Relaxed structures from a DFT study of a Ge vacancy near the interface of SiO2 on Si0.5Ge0.5(001) strained to Si

They can include metastable forms and reference structures, such as a clean host or a free molecule. Learned potentials proposed many of the starting structures, and made any amorphous part.

A periodic cell (Ge43H6O69Si89, charge -3, net moment 1 μB), relaxed in r2SCAN:
207
Lattice="10.8886 0 0 0 10.8886 0 0.5626 0.159 30.5215" pbc="T T T"
O 3.02 8.148 0.062
O 8.413 2.736 0.322
Si 1.787 7.153 0.587
Si 4.098 9.26 0.642
Si 1.473 1.154 0.697
Si 4.509 4.156 0.651
Si 7.372 1.551 0.822
Si 9.505 3.793 1
Si 9.379 9.066 0.983
Si 7.893 7.225 1.237
Si 2.852 5.388 1.809
Ge 5.77 8.14 1.979
Si 2.909 10.795 2.026
Ge 0.198 2.506 2.131
Ge 5.808 2.827 2.096
Ge 0.241 7.944 2.19
Si 8.325 10.802 2.184
Si 8.77 5.442 2.564
Ge 4.192 1.462 3.342
Si 1.484 4.125 3.295
Ge 4.22 6.757 3.307
Si 1.531 9.509 3.417
Ge 9.641 1.282 3.597
Si 7.083 4.152 3.585
Si 6.892 9.56 3.55
Ge 10.653 5.538 4.292
Si 8.409 8.133 4.676
Ge 5.464 0.035 4.849
Si 2.816 2.84 4.766
Si 2.871 8.16 4.753
Si 8.302 2.714 4.942
Ge 5.565 5.457 4.861
Ge 0.149 10.764 4.92
Ge 1.33 6.781 5.973
Si 9.653 4.171 6.139
Ge 1.51 1.405 6.189
Si 4.137 4.127 6.215
Ge 6.984 6.929 6.178
Si 4.119 9.516 6.222
Si 9.514 9.491 6.229
Ge 6.895 1.365 6.272
Si 2.703 5.461 7.509
Ge 5.524 2.805 7.637
Ge 10.999 2.811 7.583
Si 8.257 5.441 7.553
Ge 5.544 8.229 7.629
Ge 10.975 8.18 7.556
Si 2.792 10.876 7.602
Si 8.247 10.869 7.647
Ge 4.133 1.374 8.998
Ge 9.57 1.415 9.013
Si 1.495 4.108 9.008
Si 6.94 4.139 9.011
Ge 4.077 6.832 8.971
Ge 9.6 6.789 8.986
Si 1.442 9.539 8.986
Si 6.91 9.558 9.055
Si 2.833 2.772 10.409
Si 8.244 2.801 10.439
Ge 5.516 5.448 10.397
Ge 10.981 5.405 10.416
Si 2.784 8.241 10.404
Si 8.261 8.181 10.376
Ge 5.51 10.909 10.431
Ge 10.958 10.873 10.413
Ge 1.507 1.37 11.808
Si 4.169 4.096 11.827
Ge 1.488 6.804 11.81
Ge 6.937 6.827 11.819
Si 9.547 9.511 11.787
Si 4.101 9.594 11.814
Ge 6.871 1.433 11.852
Si 9.604 4.099 11.851
Si 8.172 10.824 13.146
Ge 11.015 2.75 13.217
Si 2.856 5.43 13.204
Si 8.272 5.439 13.241
Ge 10.914 8.153 13.18
Ge 5.527 8.272 13.159
Ge 5.504 2.825 13.345
Si 2.808 10.902 13.281
Ge 9.559 1.262 14.477
Si 1.418 9.469 14.536
Si 1.548 4.093 14.605
Ge 4.207 6.872 14.59
Si 6.859 9.56 14.641
Si 6.976 4.17 14.715
Ge 9.578 6.805 14.719
Ge 4.105 1.416 14.796
Si 10.877 10.723 15.831
Si 8.323 2.677 15.932
Si 2.761 8.197 15.941
Ge 11.087 5.41 16.036
Si 8.213 8.261 16.045
Ge 5.769 5.729 16.079
Ge 5.567 10.908 16.149
Si 2.973 3.028 16.174
O 1.021 0.875 16.581
Si 10.033 3.635 17.194
Si 4.184 4.63 17.317
Si 1.79 6.593 17.345
Si 9.377 9.77 17.334
Si 7.271 1.179 17.388
Si 3.948 9.607 17.353
Si 0.754 2.031 17.676
O 2.25 2.675 17.675
Ge 6.911 7.177 17.742
O 3.029 5.661 17.904
O 8.368 10.951 17.918
H 3.047 10.539 18.092
O 4.964 3.992 18.614
H 9.623 4.019 18.56
O 6.757 2.013 18.711
O 1.063 7.215 18.676
O 9.936 8.971 18.677
Si 5.324 8.54 18.869
O 11.195 1.276 19.046
Si 6.271 3.414 19.352
O 7.504 4.475 19.422
Si 10.592 7.674 19.398
O 9.559 6.414 19.461
Si 7.971 6.032 19.631
O 5.944 9.821 19.737
O 4.76 7.519 20.055
Si 10.903 1.249 20.619
O 5.8 3.123 20.866
O 11.017 8.133 20.9
O 9.313 1.182 20.99
O 0.644 2.589 21.24
O 7.735 6.304 21.245
Si 5.644 10.392 21.219
O 0.68 10.774 21.212
O 4.647 0.772 21.271
O 3.237 2.92 21.578
Si 4.715 2.321 21.738
Si 4.578 7.661 21.656
Si 10.919 9.432 21.849
O 1.612 4.953 21.898
O 7.03 10.896 21.861
O 3.054 7.257 22.024
Si 8.588 0.257 22.116
Si 1.768 3.337 22.11
O 4.939 9.194 22.069
O 9.343 9.713 22.133
O 5.532 6.674 22.507
Si 7.028 6.095 22.69
Si 2.33 6.06 22.832
O 6.975 4.538 23.164
O 0.791 9.156 23.239
O 5.245 2.478 23.264
O 8.755 0.972 23.548
O 1.49 2.872 23.632
O 3.446 5.235 23.665
O 1.289 6.671 23.894
O 7.754 6.933 23.876
Si 6.204 3.468 24.119
H 1.914 3.312 24.376
Si 0.68 8.069 24.425
O 10.034 7.806 24.777
Si 8.143 1.212 25.021
O 7.223 2.546 24.968
O 5.299 4.294 25.175
Si 3.917 5.122 25.201
Si 8.622 7.198 25.221
O 7.271 10.786 25.445
O 1.472 8.602 25.701
O 4.137 6.592 25.817
O 2.714 4.295 25.918
O 9.396 1.477 26.002
O 8.822 5.787 26.004
O 7.962 8.32 26.191
O 5.47 8.879 26.265
Si 6.943 9.555 26.466
H 2.819 10.601 26.451
O 0.845 2.637 26.776
Si 4.598 7.675 26.943
Si 2.144 9.395 26.945
Si 10.21 2.203 27.202
Si 2.109 3.545 27.234
O 9.423 3.597 27.52
Si 9.089 5.195 27.504
O 3.267 8.369 27.552
O 3.295 2.624 27.816
O 5.458 4.176 27.905
O 5.488 6.853 28.019
O 0.977 9.818 27.973
O 7.048 10.179 27.954
O 10.355 6.021 28.105
O 5.538 1.459 28.224
O 1.698 4.652 28.313
O 7.729 5.453 28.329
O 10.322 1.089 28.375
Si 4.742 2.838 28.517
Si 6.142 5.483 28.617
Si 6.298 0.259 29.034
Si 0.649 5.576 29.149
Si 11.066 10.694 29.093
O 1.504 6.799 29.75
O 5.237 10.243 29.845
O 10.042 9.725 29.88
O 7.376 0.98 29.976
O 1.238 0.362 30.147
O 4.611 3.139 30.091
O 5.868 5.411 30.203
O 10.813 4.678 30.251
H 2.655 2.342 30.382
H 8.35 6.748 30.41

A periodic cell (Ge43H6O69Si89, charge -2), relaxed in r2SCAN:
207
Lattice="10.8886 0 0 0 10.8886 0 0.5626 0.159 30.5215" pbc="T T T"
O 2.891 8.185 0.092
O 8.357 2.633 0.227
Si 1.73 7.105 0.582
Si 3.96 9.327 0.636
Si 4.436 4.151 0.656
Si 1.347 1.263 0.758
Si 7.287 1.511 0.802
Si 9.417 3.748 0.843
Si 7.6 7.303 0.898
Si 9.212 9.077 0.867
Si 2.795 5.395 1.85
Ge 5.646 8.203 1.954
Si 2.813 10.864 2.043
Ge 5.741 2.804 2.093
Si 8.429 5.445 2.121
Ge 0.192 8.121 2.063
Ge 0.106 2.665 2.196
Si 8.317 10.826 2.179
Ge 4.173 6.782 3.321
Ge 4.154 1.46 3.387
Si 1.286 4.369 3.382
Si 7.057 4.14 3.538
Si 1.522 9.514 3.48
Si 6.943 9.489 3.506
Ge 9.616 1.325 3.617
Ge 10.167 6.344 3.594
Si 2.724 2.934 4.791
Ge 5.551 5.447 4.827
Si 8.471 8.031 4.818
Si 2.803 8.089 4.838
Ge 0.146 10.809 4.928
Ge 5.527 10.895 4.891
Si 8.393 2.849 4.977
Ge 1.254 6.539 5.979
Si 9.833 4.35 6.088
Ge 1.504 1.433 6.226
Ge 6.975 1.414 6.231
Si 4.144 4.138 6.238
Ge 6.99 6.81 6.237
Si 4.12 9.492 6.196
Si 9.634 9.462 6.286
Ge 5.558 2.79 7.627
Ge 10.976 2.85 7.593
Si 8.324 5.356 7.588
Si 2.774 5.499 7.577
Ge 0.208 8.108 7.585
Ge 5.567 8.225 7.619
Si 2.818 10.874 7.603
Si 8.282 10.869 7.633
Ge 4.162 1.375 8.993
Ge 9.633 1.393 9.02
Si 1.538 4.096 9.013
Si 6.966 4.11 9.038
Ge 4.162 6.814 9.02
Ge 9.628 6.785 8.989
Si 1.486 9.526 9.012
Si 6.941 9.553 9.041
Si 2.864 2.762 10.425
Si 8.283 2.763 10.448
Ge 5.573 5.432 10.442
Ge 11.014 5.396 10.414
Si 2.845 8.232 10.428
Si 8.292 8.173 10.381
Ge 5.537 10.906 10.427
Ge 11.006 10.86 10.437
Ge 1.544 1.363 11.83
Si 4.202 4.086 11.848
Ge 1.523 6.789 11.813
Ge 6.987 6.819 11.846
Si 9.584 9.499 11.794
Si 4.155 9.587 11.84
Ge 6.902 1.411 11.859
Si 9.649 4.081 11.854
Ge 11.053 2.74 13.24
Si 2.887 5.426 13.236
Ge 10.947 8.129 13.186
Ge 5.574 8.256 13.181
Si 8.208 10.814 13.163
Si 8.328 5.423 13.266
Si 2.848 10.901 13.307
Ge 5.543 2.804 13.354
Ge 9.595 1.259 14.491
Si 1.443 9.453 14.541
Si 1.573 4.086 14.637
Ge 4.25 6.863 14.604
Si 7.008 4.153 14.722
Ge 9.63 6.788 14.739
Si 6.898 9.547 14.659
Ge 4.156 1.406 14.811
Si 10.919 10.725 15.85
Si 8.357 2.664 15.956
Si 2.786 8.176 15.958
Ge 11.113 5.393 16.082
Ge 5.8 5.714 16.099
Si 8.251 8.239 16.067
Si 3.006 3.006 16.202
Ge 5.602 10.894 16.171
O 1.067 0.872 16.592
Si 10.063 3.613 17.236
Si 4.22 4.608 17.34
Si 7.304 1.168 17.411
Si 1.819 6.582 17.379
Si 3.968 9.601 17.358
Si 9.422 9.753 17.354
Si 0.792 2.011 17.707
O 2.284 2.664 17.702
Ge 6.931 7.18 17.761
O 3.061 5.642 17.91
O 8.403 10.933 17.918
H 3.062 10.544 18.075
O 5.002 3.974 18.629
H 9.648 3.99 18.601
O 6.801 2.004 18.731
O 1.107 7.207 18.712
O 9.986 8.965 18.693
Si 5.333 8.544 18.881
O 11.225 1.23 19.057
Si 6.312 3.405 19.373
O 7.537 4.477 19.425
Si 10.631 7.669 19.43
O 9.59 6.413 19.468
Si 8.002 6.033 19.641
O 5.941 9.833 19.738
O 4.757 7.522 20.05
Si 10.927 1.237 20.634
O 5.842 3.114 20.882
O 11.044 8.13 20.93
O 9.335 1.173 20.994
O 0.666 2.596 21.215
O 7.747 6.324 21.241
Si 5.645 10.4 21.227
O 0.702 10.772 21.25
O 4.654 0.784 21.288
O 3.259 2.958 21.538
Si 4.724 2.338 21.741
Si 4.572 7.664 21.654
O 1.597 4.961 21.927
Si 10.936 9.428 21.883
O 7.041 10.891 21.853
O 3.049 7.261 22.02
Si 8.599 0.247 22.116
Si 1.787 3.341 22.096
O 4.938 9.195 22.065
O 9.354 9.704 22.138
O 5.53 6.669 22.487
Si 7.03 6.104 22.681
Si 2.34 6.067 22.848
O 7 4.544 23.143
O 5.231 2.512 23.273
O 0.791 9.153 23.282
O 8.754 0.959 23.549
O 1.534 2.828 23.605
O 3.478 5.234 23.641
O 7.729 6.955 23.87
O 1.345 6.687 23.951
Si 6.222 3.488 24.109
H 1.978 3.246 24.351
Si 0.675 8.064 24.468
O 10.029 7.753 24.771
Si 8.123 1.201 25.012
O 7.23 2.552 24.953
O 5.35 4.343 25.17
Si 3.932 5.105 25.18
Si 8.597 7.203 25.217
O 7.225 10.791 25.431
O 2.756 4.199 25.843
O 4.07 6.566 25.837
O 1.386 8.625 25.783
O 9.367 1.441 26.01
O 8.749 5.791 26.007
O 7.959 8.344 26.181
O 5.448 8.837 26.208
Si 6.899 9.548 26.437
H 2.833 10.599 26.398
O 0.806 2.649 26.723
Si 4.57 7.663 26.928
Si 2.152 9.43 26.964
Si 10.185 2.208 27.175
Si 2.08 3.542 27.168
O 9.389 3.595 27.483
Si 9.02 5.181 27.493
O 3.267 8.389 27.557
O 3.201 2.609 27.851
O 5.344 4.178 27.912
O 6.944 10.163 27.934
O 5.462 6.852 28.014
O 1.679 4.748 28.145
O 10.26 6.027 28.13
O 1.084 9.925 28.067
O 5.476 1.474 28.234
O 7.657 5.375 28.329
O 10.327 1.13 28.377
Si 4.653 2.835 28.533
Si 6.072 5.466 28.612
Si 6.195 0.234 29.015
Si 0.611 5.537 29.078
Si 11.043 10.745 29.121
O 1.423 6.743 29.775
O 9.985 9.715 29.787
O 5.094 10.241 29.803
O 7.279 0.879 30.004
H 7.98 7.146 29.98
O 4.523 3.131 30.11
O 10.857 4.485 30.102
O 5.797 5.399 30.203
O 1.032 0.394 30.345
H 2.515 2.354 30.326

A periodic cell (Ge43H6O69Si89, charge -1, net moment 1 μB), relaxed in r2SCAN:
207
Lattice="10.8886 0 0 0 10.8886 0 0.5626 0.159 30.5215" pbc="T T T"
O 10.504 4.33 0.047
O 2.847 8.216 0.128
Si 7.34 7.513 0.541
O 8.579 2.646 0.617
Si 1.717 7.094 0.607
Si 4.25 4.081 0.661
Si 9.13 9.108 0.674
Si 3.848 9.427 0.66
Si 7.342 1.544 0.847
H 1.179 2.681 1.148
Si 9.376 3.986 1.195
Si 0.804 1.263 1.377
Si 7.989 5.688 1.838
Si 2.825 5.436 1.933
Ge 0.097 8.199 1.92
Ge 5.585 8.342 1.922
Ge 5.643 2.735 2.004
Si 8.298 10.747 2.124
Si 2.649 10.872 2.103
Ge 9.944 1.17 3.202
Ge 9.572 6.749 3.271
Ge 4.324 6.76 3.263
Ge 4.177 1.331 3.36
Si 6.993 4.101 3.381
Si 1.518 9.368 3.485
Si 6.911 9.513 3.498
Ge 10.411 4.493 3.607
Si 1.836 4.601 3.902
Si 8.431 2.611 4.612
Si 2.921 2.742 4.822
Ge 5.587 5.348 4.803
Si 2.893 7.97 4.757
Si 8.327 8.122 4.791
Ge 5.494 10.804 4.849
Ge 0.171 10.722 4.863
Ge 1.491 6.338 5.848
Si 9.733 4.004 5.967
Ge 7.061 1.263 6.086
Ge 1.582 1.287 6.173
Ge 6.995 6.745 6.186
Si 4.135 9.388 6.18
Si 9.67 9.395 6.239
Si 4.288 3.983 6.25
Ge 0.276 7.987 7.446
Ge 0.179 2.718 7.511
Si 2.892 5.341 7.536
Si 8.395 5.311 7.459
Ge 5.742 2.668 7.568
Ge 5.598 8.138 7.591
Si 2.87 10.768 7.587
Si 8.336 10.778 7.574
Ge 4.26 1.286 8.919
Ge 9.717 6.697 8.897
Ge 9.675 1.314 8.958
Si 1.585 4.007 8.957
Si 7.09 4.029 8.966
Ge 4.205 6.728 8.982
Si 1.524 9.411 8.95
Si 6.988 9.476 8.991
Si 2.937 2.673 10.345
Si 8.358 8.084 10.297
Si 8.369 2.696 10.413
Ge 5.653 5.347 10.364
Ge 11.074 5.319 10.363
Si 2.884 8.146 10.387
Ge 5.594 10.825 10.39
Ge 11.064 10.781 10.367
Si 9.633 9.426 11.725
Ge 1.606 1.29 11.764
Ge 6.959 1.347 11.811
Si 4.265 4.01 11.776
Si 9.716 4.018 11.823
Ge 1.57 6.718 11.78
Ge 7.045 6.752 11.783
Si 4.202 9.51 11.795
Ge 10.994 8.078 13.143
Ge 5.631 8.19 13.135
Si 8.265 10.744 13.109
Ge 11.129 2.677 13.194
Si 2.959 5.357 13.18
Si 8.378 5.365 13.22
Ge 5.595 2.744 13.306
Si 2.898 10.836 13.26
Ge 9.652 1.199 14.434
Si 1.487 9.404 14.507
Si 1.64 4.033 14.594
Ge 4.305 6.803 14.568
Si 6.949 9.492 14.622
Si 7.049 4.107 14.682
Ge 9.666 6.746 14.7
Ge 4.202 1.351 14.77
Si 10.961 10.679 15.822
Si 8.406 2.611 15.893
Si 2.831 8.119 15.916
Ge 11.168 5.354 16.023
Ge 5.853 5.673 16.083
Si 8.285 8.187 16.052
Ge 5.651 10.848 16.136
Si 3.058 2.959 16.174
O 1.085 0.831 16.586
Si 10.098 3.586 17.172
Si 4.267 4.568 17.32
Si 4.003 9.554 17.312
Si 9.458 9.713 17.324
Si 7.351 1.143 17.381
Si 1.852 6.543 17.36
Si 0.82 1.988 17.688
O 2.319 2.627 17.663
Ge 6.966 7.154 17.778
O 3.096 5.598 17.877
O 8.443 10.9 17.882
H 3.083 10.51 17.991
H 9.642 4.005 18.511
O 5.06 3.959 18.612
O 6.868 2.008 18.691
O 1.13 7.161 18.692
O 10.03 8.937 18.661
Si 5.346 8.533 18.882
O 0.358 1.255 19.057
Si 6.368 3.393 19.368
Si 10.677 7.664 19.436
O 7.587 4.471 19.458
O 9.624 6.419 19.526
Si 8.039 6.028 19.696
O 5.91 9.861 19.705
O 4.789 7.527 20.072
Si 10.947 1.29 20.638
O 5.881 3.095 20.869
O 11.107 8.182 20.915
O 9.354 1.23 20.999
O 0.687 2.661 21.194
Si 5.628 10.444 21.194
O 4.627 0.821 21.267
O 7.766 6.321 21.296
O 0.72 10.828 21.264
O 3.274 3.058 21.481
Si 4.712 2.378 21.715
Si 4.591 7.701 21.676
O 7.041 10.936 21.784
Si 10.951 9.475 21.877
O 1.573 5.026 22.009
O 3.072 7.29 22.047
Si 8.595 0.279 22.084
Si 1.805 3.402 22.088
O 4.937 9.245 22.05
O 9.358 9.737 22.086
O 5.562 6.749 22.543
Si 7.04 6.134 22.742
Si 2.344 6.133 22.911
O 6.947 4.573 23.184
O 5.176 2.551 23.26
O 0.768 9.218 23.301
O 8.707 0.954 23.541
O 1.597 2.811 23.576
O 3.468 5.27 23.694
O 1.409 6.809 24.041
O 7.757 6.928 23.967
Si 6.159 3.508 24.126
H 1.959 3.264 24.342
Si 0.677 8.171 24.527
O 10.038 7.805 24.814
O 7.174 2.559 24.944
Si 8.057 1.206 24.991
O 5.293 4.329 25.224
Si 3.901 5.14 25.238
Si 8.62 7.258 25.303
O 7.152 10.81 25.426
O 2.691 4.31 25.934
O 4.069 6.61 25.869
O 1.305 8.809 25.863
O 9.286 1.437 26.01
O 8.829 5.912 26.192
O 7.964 8.417 26.235
O 5.444 8.853 26.289
H 2.933 10.662 26.37
Si 6.878 9.599 26.479
O 0.711 2.701 26.553
Si 4.534 7.694 26.981
Si 2.191 9.567 27.001
Si 10.129 2.258 27.106
Si 1.965 3.527 27.153
O 9.321 3.61 27.49
Si 8.944 5.18 27.635
O 3.234 8.447 27.581
O 3.053 2.525 27.801
O 5.124 4.181 27.964
O 6.921 10.264 27.959
O 5.363 6.85 28.095
O 1.282 10.192 28.192
O 5.386 1.535 28.348
O 1.473 4.573 28.265
O 10.357 1.267 28.355
O 7.504 5.288 28.351
O 10.104 5.893 28.536
Si 4.444 2.825 28.572
Si 5.927 5.429 28.647
Si 6.213 0.332 29.067
Si 11.118 10.972 29.16
Si 0.578 5.421 29.307
H 7.516 7.495 29.642
O 10.052 9.874 29.691
O 1.502 6.659 29.788
O 5.153 10.325 29.909
O 7.372 1.036 29.953
O 4.135 3.143 30.133
O 5.668 5.31 30.24
O 0.931 0.771 30.442

A periodic cell (Ge43H6O69Si89, charge -1, net moment 1 μB), relaxed in r2SCAN:
207
Lattice="10.8886 0 0 0 10.8886 0 0.5626 0.159 30.5215" pbc="T T T"
O 2.89 8.182 0.09
O 8.359 2.641 0.219
Si 4.431 4.149 0.644
Si 1.723 7.106 0.558
Si 3.952 9.329 0.628
Si 1.344 1.247 0.751
Si 7.283 1.524 0.785
Si 9.424 3.756 0.817
Si 9.176 9.101 0.819
Si 7.558 7.327 0.85
Si 2.791 5.395 1.836
Ge 0.175 8.175 1.995
Ge 5.627 8.212 1.958
Si 2.81 10.855 2.048
Ge 5.743 2.808 2.09
Si 8.394 5.464 2.057
Ge 0.109 2.668 2.178
Si 8.307 10.839 2.167
Ge 4.163 6.764 3.316
Ge 4.162 1.453 3.376
Si 1.311 4.344 3.363
Si 7.064 4.163 3.519
Ge 10.09 6.455 3.479
Si 1.495 9.508 3.471
Si 6.935 9.501 3.493
Ge 9.629 1.326 3.601
Si 2.738 2.921 4.784
Ge 5.551 5.445 4.828
Si 2.738 8.03 4.817
Si 8.463 8.044 4.794
Si 8.441 2.893 4.945
Ge 0.142 10.812 4.931
Ge 5.528 10.892 4.89
Ge 1.204 6.476 6.097
Ge 1.521 1.42 6.223
Ge 7 1.437 6.224
Si 4.155 4.122 6.236
Si 9.882 4.341 6.221
Ge 6.996 6.815 6.224
Si 4.096 9.459 6.187
Si 9.628 9.46 6.278
Ge 5.567 2.782 7.631
Si 2.789 5.444 7.618
Si 8.324 5.401 7.625
Ge 0.168 8.114 7.619
Ge 5.566 8.217 7.612
Si 2.827 10.859 7.602
Si 8.281 10.865 7.627
Ge 11.024 2.802 7.653
Ge 4.171 1.361 8.995
Ge 9.623 1.369 9.038
Si 6.974 4.1 9.042
Ge 4.168 6.811 9.023
Ge 9.622 6.797 9.044
Si 1.496 9.518 9.017
Si 6.935 9.553 9.038
Si 1.555 4.071 9.068
Ge 5.578 5.425 10.444
Ge 11.019 5.389 10.44
Si 2.847 8.221 10.436
Si 8.276 8.184 10.406
Ge 11.011 10.846 10.446
Ge 5.54 10.899 10.435
Si 2.885 2.736 10.454
Si 8.287 2.758 10.46
Ge 1.547 1.347 11.844
Ge 1.529 6.786 11.829
Si 9.585 9.499 11.81
Si 4.159 9.578 11.847
Ge 6.903 1.406 11.867
Si 4.216 4.077 11.86
Si 9.651 4.072 11.87
Ge 6.98 6.815 11.858
Si 2.898 5.419 13.243
Ge 10.949 8.124 13.196
Ge 5.571 8.25 13.194
Si 8.21 10.815 13.173
Ge 11.057 2.729 13.25
Si 8.325 5.418 13.274
Si 2.851 10.887 13.318
Ge 5.553 2.8 13.368
Ge 9.595 1.256 14.502
Si 1.581 4.078 14.64
Ge 4.253 6.856 14.618
Si 1.445 9.445 14.552
Si 7.011 4.151 14.738
Ge 9.63 6.784 14.745
Si 6.902 9.543 14.667
Ge 4.161 1.398 14.816
Si 10.923 10.723 15.857
Si 8.364 2.664 15.967
Si 2.79 8.17 15.966
Ge 11.117 5.388 16.081
Ge 5.803 5.713 16.112
Si 8.256 8.238 16.074
Si 3.012 2.998 16.207
Ge 5.606 10.89 16.176
O 1.072 0.879 16.581
Si 10.072 3.611 17.243
Si 4.224 4.601 17.349
Si 7.307 1.166 17.419
Si 1.822 6.578 17.385
Si 3.969 9.6 17.361
Si 9.429 9.752 17.364
Si 0.798 2.005 17.712
O 2.291 2.658 17.704
Ge 6.936 7.182 17.768
O 3.06 5.632 17.909
O 8.404 10.929 17.918
H 3.057 10.547 18.064
O 5.007 3.969 18.635
H 9.658 3.997 18.605
O 6.805 2.004 18.733
O 1.109 7.203 18.712
O 9.992 8.962 18.696
Si 5.334 8.55 18.887
O 11.225 1.214 19.05
Si 6.318 3.404 19.382
O 7.542 4.477 19.422
Si 10.636 7.667 19.438
O 9.595 6.412 19.466
Si 8.009 6.031 19.645
O 5.939 9.841 19.735
O 4.758 7.524 20.047
Si 10.934 1.234 20.632
O 5.851 3.114 20.889
O 11.051 8.13 20.934
O 9.343 1.173 20.994
O 0.678 2.6 21.191
O 7.749 6.33 21.238
Si 5.648 10.404 21.23
O 4.658 0.788 21.294
O 0.711 10.772 21.251
O 3.267 2.967 21.537
Si 4.728 2.342 21.748
Si 4.573 7.665 21.654
O 7.049 10.89 21.849
O 1.598 4.966 21.921
Si 10.943 9.431 21.887
O 3.049 7.266 22.017
Si 8.605 0.249 22.116
Si 1.789 3.346 22.085
O 4.943 9.196 22.063
O 9.362 9.706 22.14
O 5.53 6.667 22.481
Si 7.031 6.109 22.679
Si 2.341 6.069 22.843
O 7.011 4.548 23.138
O 5.234 2.52 23.279
O 0.797 9.154 23.287
O 8.754 0.962 23.549
O 1.528 2.826 23.59
O 3.483 5.237 23.632
O 7.725 6.966 23.867
O 1.354 6.689 23.955
Si 6.231 3.497 24.108
H 1.985 3.234 24.334
Si 0.677 8.063 24.47
O 10.031 7.747 24.769
Si 8.121 1.206 25.009
O 7.235 2.561 24.957
O 5.366 4.363 25.167
Si 3.94 5.11 25.169
Si 8.594 7.21 25.211
O 7.218 10.8 25.432
O 2.776 4.188 25.831
O 4.063 6.57 25.836
O 1.375 8.626 25.794
O 9.362 1.437 26.015
O 8.736 5.799 26.007
O 7.962 8.353 26.178
O 5.448 8.838 26.205
Si 6.898 9.552 26.429
H 2.832 10.604 26.387
O 0.804 2.659 26.7
Si 4.566 7.667 26.922
Si 2.154 9.436 26.959
Si 2.079 3.547 27.147
Si 10.187 2.22 27.16
O 9.39 3.604 27.48
Si 9.008 5.186 27.487
O 3.268 8.398 27.559
O 3.182 2.613 27.862
O 5.329 4.179 27.915
O 6.938 10.163 27.933
O 5.453 6.855 28.015
O 1.671 4.764 28.112
O 10.24 6.035 28.14
O 1.099 9.94 28.077
O 5.462 1.474 28.231
O 7.648 5.368 28.333
O 10.347 1.159 28.378
Si 4.64 2.834 28.528
Si 6.063 5.467 28.604
Si 6.189 0.237 29.004
Si 0.609 5.54 29.054
Si 11.039 10.76 29.107
O 9.953 9.738 29.749
O 1.423 6.742 29.76
O 5.094 10.248 29.81
H 7.902 7.198 29.933
O 7.271 0.887 29.999
O 4.519 3.122 30.113
O 10.884 4.48 30.092
O 5.789 5.399 30.201
H 2.53 2.309 30.305
O 0.997 0.378 30.375
